First-principles data

Within CCSD(T)//ωB97X-D3(BJ), gaseous InMe(NHtBu) (name: (tert-butylamido)(methyl)indium) (remark: not checked against measurements) is found to have a first vertical ionization energy of 6.95 eV, an adiabatic IP of 5.89 eV, a vertical electron affinity EA_v of 1.06 eV, an EA_adiab of 1.65 eV and a first VDE of the corresponding monoanion of 1.89 eV.
An O atom (bonded to 4 Zn; to 5 Zn without the defect; 3.25 Å from the defect) at an O vacancy with one H 2.4 Å away (charge -1; as H on metal; the missing O was bonded to 4 Zn; the metals nearest to the vacant site are Zn at 1.6 Å, Zn at 1.6 Å, Zn at 1.8 Å, Zn at 2.3 Å and Zn at 3.2 Å) in a-GaZnO (Ga:Zn = 1:5) was studied in LAK on r²SCAN geometries (remark: such values missed their lab check; a learned potential made the glass; the structure isn't a minimum in HSE06; it may ionize in a larger cell; metals trap two of the electrons, and in HSE06 such forms are almost never as stable as charge +1; the sign means little, as η is near 1), where its ¹⁷O quadrupole coupling constant (C_Q) equals -2.17 MHz.
An O atom (bonded to 3 In and 1 Ga at 1.89 to 2.59 Å) in a-InGaO (In:Ga = 1:1) (non-defective cell, melt-quench realization 5) was studied in HSE06 on r²SCAN geometries (remark: such values missed their lab check; a learned potential made the glass), where its ¹⁷O quadrupole coupling constant (C_Q) equals -3.50 MHz.
Within PBEsol on rescaled r²SCAN geometries, a self-supporting film (orientation (112), thickness 0.68 nm) of NbAs (niobium arsenide) [I41md, #109] (non-symmetric slab, 6 layers of atoms, niobium-terminated upper face decorated with ordered nitrogen adatoms at an areal density of 3.2 nm⁻²) (remark: not checked against measurements) is found to have a nitrogen adsorption energy ΔE_ads per adatom (referenced to ½ N2, negative if favorable, without zero-point correction) of -1.40 eV.
Within r²SCAN+rVV10, the reaction SiH4 → SiH3* + H* (dissociative adsorption) on clean (111) surface of Al (A = 1.10 nm² per surface cell) (remark: this method missed its lab check on barriers; a barrierless path may exist; a higher saddle may lie on the way) is found to have an activation energy from the adsorbed state of 0.68 eV, a relative energy of the transition state (zero = separated reactants) of 0.50 eV, a reverse activation energy of 0.32 eV and an overall activation energy, largest rise from any state to a later one of 0.68 eV.
the reactant complex of the gas-phase ligand exchange MoO2(acac)2 + SiH2I2 → MoO2(acac)I + SiH2IOC(CH3)(CHC(CH3)(O)) (singlet; acac: acetylacetonate) was studied in ωB97X-D3(BJ), where its d(Mo–O) for the bond broken by the reaction equals 1.99 Å, its Mo-O MBO (bond broken on reaction) equals 0.98, its d(Si–I) for the bond broken by the reaction equals 2.42 Å, its Si-I MBO (bond broken on reaction) equals 1.13, its d(Mo–I) for the bond formed by the reaction equals 4.40 Å and its Mayer bond order (MBO) of the Mo–I bond created during the reaction equals 0.00.
Within RPBE on r²SCAN geometries, potassium interstitial in amorphous Ru72B28 (relaxed from the largest voids, site-averaged) (remark: not checked against measurements; a learned potential made the glass; other atoms move most in some hops) is found to have a dissolution energy at the saddle point of the lowest-barrier hop, relative to bulk K of 7.15 eV.
the ligand redistribution TaF5(g) + Ga(CH3)3(g) → Ta(CH3)F4(g) + Ga(CH3)2F(g) was studied in collision-limit rate theory on ωB97M-V//ωB97X-D3(BJ) (remark: not checked against measurements; no saddle was found, and the real rate may be far lower), where its log10 P_rxn per collision (upper limit, 100 °C, high-P limit) equals -3.7, its log10 P_rxn per collision (upper limit, 200 °C, high-P limit) equals -2.7, its log10 P_rxn per collision (upper limit, 300 °C, high-P limit) equals -2.0 and its log10 P_rxn per collision (upper limit, 400 °C, high-P limit) equals -1.6.
an isolated Ir adatom on Zr(0001) was studied in transition-state theory on PBEsol (remark: the same calculation in r2SCAN+rVV10 missed its lab check on barriers; the adatom is metastable, as it's lower once it enters or rearranges the surface; probably depends on the cell's size; the prefactor is assumed, and may be tenfold off), where its k_ex per path, adatom ↔ surface atom (T = 25 °C) equals 0.00046 s⁻¹, its k_ex per path, adatom ↔ surface atom (T = 100 °C) equals 0.67 s⁻¹, its k_ex per path, adatom ↔ surface atom (T = 250 °C) equals 2700 s⁻¹ and its k_ex per path, adatom ↔ surface atom (T = 400 °C) equals 270000 s⁻¹.
the protonolysis reaction AlCl3(g) + CH3CH2OH(g) → Al(CH3CH2O)Cl2(g) + HCl(g) was studied in r²SCAN-D4//ωB97X-D3(BJ), where its 298 K reaction enthalpy equals 13.3 kJ/mol.
The band of the antisymmetric Hf-Cl stretch of Cl bonded to Hf (one mode per cell) at the reacting site after the step S-H* + HfCl4 → S-HfCl3* + HCl on SH/H-terminated Ge(100)-(2×1) (one of each per dimer, all SH on the same side of the dimer row) (in-plane cell area of 1.3 nm²) was studied in r²SCAN+rVV10 (remark: not checked against measurements; the product may have lower forms), where its IR intensity per cell from the dynamic dipole normal to the surface equals 2.1 km/mol.
Within r²SCAN+rVV10, the reaction Zn-O + HF → Zn-F + H-O of one molecule with one Zn-O bond in ZnSnO3 in non-crystalline form (at one 2 Å bond picked for a low transition state and for a low product, with the attacked Zn bonded to 4 O, and the leaving O to 1 Zn and 2 Sn at angles of 102° and 117° to the bond, in the product) (remark: a learned potential made the glass; other bonds change too; the molecule falls apart with no barrier; the attacked bond doesn't fully break) is found to have an internuclear distance r between the attacked zinc and the leaving oxygen of 2.03 Å, a Zn(attacked)–F(molecule) distance of 2.21 Å, a distance of the transferred hydrogen atom from the molecule's fluorine atom of 2.27 Å and an O(leaving)–H(transferred) distance of 0.98 Å.
α-Ga2O3 (R-3c) with 1.56 % of the Ga atoms substituted by Ge, i.e. 6.5×10²⁰ Ge per cm³ (periodic dopants in charge state q = 0, undoped lattice parameters from r2SCAN) was studied in r2SCAN (remark: the same calculation in HSE06 missed its lab check), where its SOC-induced change in the optical effective mass (undoped host, rigid-band approximation, same electron concentration) equals 0.0 %.
Within r2SCAN, a Ga atom (bonded to 4 O; 3.71 Å from the defect) at an O vacancy (charge +2; the missing O was bonded to 3 Ga; nearest metals Ga at 2.4 Å, Ga at 2.5 Å, Ga at 2.7 Å, Ga at 3.1 Å and Ga at 3.7 Å) in am-Ga2O3 (remark: such values missed their lab check; a learned potential made the glass; includes a lasting rearrangement of the glass) is found to have a NQCC C_Q for Ga-71 of -23.4 MHz and an EFG asymmetry parameter η of 0.10.
A surface Si atom (bonded to 3 Ge, and to Cl of the adsorbate; 0.5 Å below the adsorbate-free surface's top heavy atom) beside reacted SiH2Cl2 (split into ClH2Si (on Ge) and Cl (on Si)) on clean Si0.5Ge0.5(100)-p(2×2) with buckled dimers (at a coverage of 0.82/nm²) was studied in HSE06 ΔSCF on r²SCAN+rVV10 geometries (remark: its lab check passed, but had no case like this; one random arrangement of the alloy; other products may be lower), where its Si 2p3/2 core-level binding energy (CLBE, from the surface's pre-adsorption vacuum level, aligned to one measured peak) equals 105.07 eV and its Si 2p3/2 CLS relative to the substrate component equals 0.84 eV.
Within HSE06, interstitial Au in GeAsSe [Pnna] (remark: this charge state isn't settled) is found to have a closest gold–selenium distance, charge state -2 of 2.41 Å.
Within r²SCAN+rVV10 on rescaled rev-vdW-DF2 geometries, Rh_Si in δ-Ni2Si(100) (Ni termination, depth 3.5 Å) (axis convention b < a < c) (remark: the same calculation in rev-vdW-DF2 missed its lab check on pure metals; the clean slab may be magnetic) is found to have a Rh-for-Si substitution energy vs. solid rhodium and silicon of 2.75 eV.
an O vacancy near the SiO2/Si0.75Ge0.25(001) interface, Si0.75Ge0.25 coherently strained to Si (5.7 Å into the amorphous SiO2 from interface 1, total charge 0, reaction: Si-Si + a free H atom → Si• + H-Si, or a bridge of H) was studied in r2SCAN (remark: one path at one site in one model; the start is hardly a minimum; not checked against measurements), where its initial-state energy referenced to the neutral site and a free hydrogen atom equals -0.09 eV.
Within HSE06 ΔSCF on r²SCAN+rVV10 geometries, an F atom (bonded to W, and to Hf of the surface; one of 3 alike) of intact adsorbed WF6 on amorphous HfO2 with 6.7 F atoms/nm² (at a coverage of 0.84/nm²) (remark: not checked against measurements; one small patch, and a learned potential made the glass; the surface is metastable, as it has a lower form; a bond of the surface opens) is found to have a F 1s core-electron binding energy shift (ΔCEBE) relative to F bound to W in an isolated WF6 molecule of -2.57 eV.
Within harmonic transition-state theory on rev-vdW-DF2, the elementary step Ir(CH2CHCH2)3* → Ir(CH2CHCH2)2* + CH2CHCH2* over Ir(211) in the presence of 7.7 preadsorbed CO species per nm² (in-plane cell area 1.82 nm²) (remark: this method missed its lab check on clean surfaces' barriers; any barrier to entering the layer is left out; may be too fast, as any rise to the separated fragments isn't counted) is found to have a log₁₀ of the reaction probability per gas-surface collision at 300 °C, without blocking by the layer of 0.0.
gaseous MoH2CpI(CO)2 was studied in ωB97X-D3(BJ), where its μ_tot equals 5.76 D.
bulk crystalline scandium acetylacetonate [Sc(acac)3] (molecular crystal, space group Pbca, 8 formula units per primitive cell, hypothetical packing copied from the V analogue) was studied in r²SCAN+rVV10//rev-vdW-DF2 (remark: the same calculation in rev-vdW-DF2 missed its lab check on differences between like compounds; melting and decomposition are ignored), where its vapour pressure at 25 °C expressed as log₁₀(p/Pa) equals -5.5, its vapour pressure at 75 °C expressed as log₁₀(p/Pa) equals -1.9, its vapour pressure at 125 °C expressed as log₁₀(p/Pa) equals 0.8 and its vapour pressure at 175 °C expressed as log₁₀(p/Pa) equals 2.9.
Within CCSD(T)//ωB97X-D3(BJ), the gas-phase dissociative ionization e⁻ + SeMe(NHtBu) → SeMe⁺ + NHtBu + 2 e⁻ (remark: not checked against measurements) is found to have a thermochemical threshold at 0 K of 11.19 eV.
Within rev-vdW-DF2, Si-terminated PtSi(011) (axes b < a < c) precovered with 3.8 CH3 per nm² with adsorbed atomic Cl (in-plane cell area 1.58 nm²) is found to have a Bader charge on the adsorbate (net) of -0.74 e, a ΔΦ (after minus before adsorption) of 0.12 eV and a maximum harmonic vibrational wavenumber of the adsorbate of 309 cm^-1.
Within r²SCAN+rVV10, the removal of one surface atom as CH4(g) on 4H-polytype SiC(000-1) with a single H on each top C atom, after it has adsorbed 12.2 H per nm² (surface area of 0.98 nm² per cell) (remark: not checked against measurements; a rebuilt layer, which a real surface needn't reach; an upper bound; on the hexagonally stacked one of this polytype's two terraces) is found to have a removal energy at the easiest site found, with any ligands taken from the surface of 3.75 eV.
An In atom (bonded to 6 O; 3.53 Å from the defect) at an O vacancy with one H 2.8 Å away (charge -1; as H on metal; the missing O was bonded to 1 In, 1 Ga and 2 Zn; the metals nearest to the vacant site are Ga at 1.5 Å, In at 1.8 Å, Zn at 2.7 Å, Zn at 2.9 Å and Zn at 3.0 Å) in a-In–Ga–Zn–O with cation ratio In:Ga:Zn = 3:1:2 was studied in HSE06 on r²SCAN geometries (remark: such values missed their lab check, which had only other elements; a learned potential made the glass; it may ionize in a larger cell; metals trap two of the electrons, and in HSE06 such forms are almost never as stable as charge +1), where its ¹¹⁵In quadrupolar coupling constant C_Q equals -192 MHz.
Within r2SCAN, an O atom (bonded to 2 Ga and 1 Zn; 3.94 Å from the defect) at an O vacancy (charge 0; the missing O was bonded to 3 Ga and 1 Zn; nearest metals Ga at 1.4 Å, Ga at 1.8 Å, Zn at 2.6 Å, Ga at 2.8 Å and Ga at 3.5 Å) in a-GaZnO (Ga:Zn = 5:1) (remark: not checked against measurements; a learned potential made the glass; includes a lasting rearrangement of the glass; with the core hole its sign may differ) is found to have an O 1s binding energy shift in the initial-state approximation, relative to the O mean in the pristine film of 0.18 eV and a change in the atom's initial-state O 1s binding energy on introducing the defect of 0.28 eV.
The band of the rock of NH2 bonded to Al (the lower in wavenumber of 2 such; 2 modes per cell) at the reacting site after the step N-H* + HfCl4 → N-HfCl3* + HCl on AlN(10-10) surface with each top-layer Al capped by one NH2 and each top-layer N by one H (in-plane cell area of 0.9 nm²) was studied in PBEsol (remark: the product may have lower forms; less sure, as it couples to atoms that were held), where its intensity-weighted mean harmonic frequency equals 674 cm^-1.
Within r²SCAN+rVV10 on rev-vdW-DF2 geometries, an ordered monolayer of C6H6O (R-OH → RO* + H*, R = phenyl, H* on a surface anion) on bare tetragonal SrTiO3(001), SrO-ended (packing density 3.3 molecules/nm², 1 per supercell) (remark: this kind of calculation missed its lab check; such changes were mostly too negative) is found to have a coating-induced vacuum level shift without band bending of 2.30 eV.
Within r²SCAN+rVV10 on r²SCAN geometries, the recoil ejection of Ta from the surface of bare cubic TaN(100) (kick along the outward normal to the Ta atom, which has 5 Ta-N bonds to the surface and lies 0.35 Å below the highest atom, 0.77 nm² cell at 0 K) (remark: not checked against measurements; r2SCAN probably overstates the slab's magnetism) is found to have a neutral Ta removal energy at frozen geometry of 9.72 eV.
the second transition state in the aqueous cleavage of the Si-H bond of Si(OSiH3)2(SiH3)-H (a cluster model of silicon's native oxide) by OH⁻ with N(CH3)4⁺ (3 further explicit waters, etchant at 1 mol/L, its parts already together, associative path; at this point: Si-H breaks) was studied in ωB97M-V/SMD//B3LYP-D4, where its Wiberg bond index of the Si–H bond to the leaving group equals 0.15, its IAO atomic charge at the Si centre equals 1.45 e and its IAO charge on the leaving H equals -0.43 e.
SiCl4/Si-terminated Mo3Si(110) with an O precoverage of 16.3 nm⁻² (in-plane cell area 1.35 nm²) was studied in r²SCAN+rVV10//rev-vdW-DF2 (remark: the same calculation in rev-vdW-DF2 missed its lab check on clean surfaces; the surface itself rearranges; the layer rearranges into a lower form than its reference; the search may have missed a lower arrangement of the layer; may include a further rebuilding of the surface), where its surface binding energy of the adsorbate, E_b (negative if bound) equals -0.48 eV and its shift in adsorption energy vs. the clean surface (positive if weaker) equals -0.01 eV.